HSE06 on r²SCAN geometries run on amorphous ternary oxide containing gallium and zinc in a mole ratio of 2 to 1, 24 Zn atoms, quenched structure 3, no defects (remark: such values missed their lab check; a learned potential made the glass) finished: mean absolute C_Q(⁶⁷Zn) (all sites) = 23.9 MHz, ⁶⁷Zn QCC C_Q (mean magnitude over the 16 atoms with oxygen coordination number 4) = 24.5 MHz, ⁶⁷Zn QCC C_Q (mean magnitude over the 5 atoms with oxygen coordination number 5) = 19.9 MHz
HSE06 on r²SCAN geometries run on amorphous ternary oxide containing gallium and zinc in a mole ratio of 5 to 1, 12 Zn atoms, quenched structure 7, no defects (remark: such values missed their lab check; a learned potential made the glass) finished: mean absolute C_Q(⁶⁷Zn) (all sites) = 23.3 MHz, ⁶⁷Zn QCC C_Q (mean magnitude over the 8 atoms with oxygen coordination number 4) = 22.0 MHz, ⁶⁷Zn QCC C_Q (mean magnitude over the 4 atoms with oxygen coordination number 5) = 25.9 MHz
HSE06 on r²SCAN geometries run on amorphous In-Ga-Zn oxide (In:Ga:Zn = 10:1:1), 6 Zn atoms, defect-free, quenched sample 7 (remark: such values missed their lab check; a learned potential made the glass) finished: mean absolute C_Q(⁶⁷Zn) (all sites) = 27.8 MHz